First-principles data

According to B3LYP-D4/C-PCM with no outer waters, [HfCl(OH)$_5$]2- in aqueous media (S = 0 state in an octahedral environment) has a harmonic frequency of the highest-energy normal mode of 3841 1/cm.
According to B3LYP-D4/C-PCM with no outer waters, [Fe(C$_3$H$_5$NO$_2$S)(H$_2$O)$_3$]⁺(aq) (octahedral, sextet, ligand bound by 1 amine N, 1 carboxyl O and 1 thiol S; ligand, in any protonation state: L-cysteinate) (remark: a ligand is largely a radical, so the oxidation state is only formal) has a harmonic frequency of the highest-energy normal mode of 3818 1/cm.
According to B3LYP-D4/C-PCM with no outer waters, [CoF$_4$(OH)(H$_2$O)]2- in aqueous media (S = 0 state in an octahedral environment) has a harmonic frequency of the highest-energy normal mode of 3787 1/cm.
According to B3LYP-D4/C-PCM with no outer waters, [Cu(C$_5$H$_7$NO$_4$)(H$_2$O)$_3$](aq) (square pyramidal, doublet, ligand bound by 1 amine N and 1 carboxyl O; ligand, in any protonation state: L-glutamate) has a harmonic frequency of the highest-energy normal mode of 3835 1/cm.
At the B3LYP-D4/C-PCM with no outer waters level, [MoO$_3$(C$_2$H$_2$O$_3$)]2- in aqueous media (distorted trigonal bipyramidal, singlet, ligand bound by 1 alcohol O and 1 carboxyl O; ligand, in any protonation state: glycolate) shows a harmonic frequency of the highest-energy normal mode of 3056 1/cm.
At the B3LYP-D4/C-PCM with no outer waters level, aqueous [Fe(CN)3(H2O)3] (octahedral, doublet, ligand bound by 3 C; ligand, in any protonation state: cyanide) shows a harmonic frequency of the highest-energy normal mode of 3801 1/cm.
According to B3LYP-D4/C-PCM with no outer waters, aqueous-phase [YF(H$_2$O)$_7$]2+ (eight-coordinate dodecahedral, singlet spin state) has a harmonic frequency of the highest-energy normal mode of 3846 1/cm.
According to B3LYP-D4/C-PCM with no outer waters, [Ni(CH$_2$N$_5$)(OH)(H$_2$O)$_4$](aq) (octahedral, triplet, ligand bound by 1 ring N; ligand, in any protonation state: 5-aminotetrazolate) has a harmonic frequency of the highest-energy normal mode of 3826 1/cm.
According to B3LYP-D4/C-PCM with no outer waters, aqueous-phase [Ga(CH$_3$O$_3$S)(H$_2$O)$_5$]2+ (octahedral, singlet, ligand bound by 1 sulfuryl O; ligand, in any protonation state: methanesulfonate) has a harmonic frequency of the highest-energy normal mode of 3788 1/cm.
At the B3LYP-D4/C-PCM with no outer waters level, aqueous-phase [Fe(C$_2$F$_3$O$_2$)(H$_2$O)$_5$]2+ (octahedral, sextet, ligand bound by 1 carboxyl O; ligand, in any protonation state: trifluoroacetate) shows a harmonic frequency of the highest-energy normal mode of 3796 1/cm.
At the B3LYP-D4/C-PCM with no outer waters level, the singly charged H$_2$NSO$_3$ anion in the aqueous phase (singlet; ligand, in any protonation state: sulfamate) shows a harmonic frequency of the highest-energy normal mode of 3570 1/cm.
According to B3LYP-D4/C-PCM with no outer waters, aqueous-phase [Zn(C$_2$H$_4$N$_4$)(H$_2$O)$_5$]2+ (octahedral, singlet, ligand bound by 1 ring N, protonated at ring N; ligand, in any protonation state: 3-amino-1,2,4-triazole) has a harmonic frequency of the highest-energy normal mode of 3829 1/cm.
At the B3LYP-D4/C-PCM with no outer waters level, [Sn(H$_2$PO$_4$)(OH)$_3$(H$_2$O)$_2$](aq) (octahedral, singlet, ligand bound by 1 phosphoryl O, protonated at phosphoryl O ×2; ligand, in any protonation state: phosphate) shows a harmonic frequency of the highest-energy normal mode of 3794 1/cm.
At the B3LYP-D4/C-PCM with no outer waters level, aqueous [Ru(NH3)(OH)4(H2O)] (octahedral, triplet) shows a harmonic frequency of the highest-energy normal mode of 3801 1/cm.
At the B3LYP-D4/C-PCM with no outer waters level, aqueous [Si(C2H4NO2)2(OH)2] (octahedral, singlet, ligand bound by 2 amine N and 2 carboxyl O; ligand, in any protonation state: glycinate) shows a harmonic frequency of the highest-energy normal mode of 3827 1/cm.
According to B3LYP-D4/C-PCM with no outer waters, the aqueous [Hf(C$_6$H$_4$O$_2$)(OH)$_3$(H$_2$O)]⁻ ion (distorted octahedral, singlet, ligand bound by 2 phenolic O; ligand, in any protonation state: catecholate) has a harmonic frequency of the highest-energy normal mode of 3852 1/cm.
At the B3LYP-D4/C-PCM with no outer waters level, [Fe(C$_3$H$_2$O$_4$)(H$_2$O)$_4$]⁺(aq) (octahedral, sextet, ligand bound by 2 carboxyl O; ligand, in any protonation state: malonate) shows a harmonic frequency of the highest-energy normal mode of 3807 1/cm.
At the B3LYP-D4/C-PCM with no outer waters level, aqueous [In(C2H3N3)(H2O)5]³⁺ (octahedral, singlet, ligand bound by 1 ring N, protonated at ring N; ligand, in any protonation state: 1,2,4-triazole) shows a harmonic frequency of the highest-energy normal mode of 3791 1/cm.
At the B3LYP-D4/C-PCM with no outer waters level, aqueous [AuI(H2O)] (linear, singlet) shows a harmonic frequency of the highest-energy normal mode of 3790 1/cm.
At the B3LYP-D4/C-PCM with no outer waters level, [Co(H$_2$O$_2$)(O$_2$)(H$_2$O)$_4$]⁺(aq) (octahedral, quintet, ligand bound by 1 O and 1 OH, protonated at O and coordinated O; ligand, in any protonation state: peroxide) (remark: a ligand is largely a radical, so the oxidation state is only formal) shows a harmonic frequency of the highest-energy normal mode of 3824 1/cm.
According to B3LYP-D4/C-PCM with no outer waters, the aqueous [WO$_2$(HPO$_4$)(OH)(H$_2$O)$_2$]⁻ ion (distorted octahedral, singlet, ligand bound by 1 phosphoryl O, protonated at phosphoryl O; ligand, in any protonation state: phosphate) has a harmonic frequency of the highest-energy normal mode of 3798 1/cm.
At the B3LYP-D4/C-PCM with no outer waters level, [Ti(NH$_2$O)(OH)$_3$(H$_2$O)](aq) (roughly octahedral, singlet, ligand bound by 1 O on N and 1 amine N; ligand, in any protonation state: hydroxylamine) shows a harmonic frequency of the highest-energy normal mode of 3842 1/cm.
At the B3LYP-D4/C-PCM with no outer waters level, the aqueous [SbCl(OH)$_3$]⁻ ion (disphenoidal, singlet) shows a harmonic frequency of the highest-energy normal mode of 3763 1/cm.
According to B3LYP-D4/C-PCM with no outer waters, aqueous-phase [MoO$_2$(H$_2$O)$_4$]2+ (distorted octahedral, S = 0) has a harmonic frequency of the highest-energy normal mode of 3811 1/cm.